First-principles data

At the ωB97M-V/SMD//B3LYP-D4 with no outer waters level, aqueous [Cu(C5HF6O2)(H2O)4]⁺ (octahedral, doublet, ligand bound by 2 carbonyl O; ligand, in any protonation state: hexafluoroacetylacetonate) shows a Wiberg bond order from Cu to the ligand's carbonyl O of 0.21, a lowest Wiberg bond order from Cu to water of 0.07 and a highest Wiberg bond order from Cu to water of 0.16.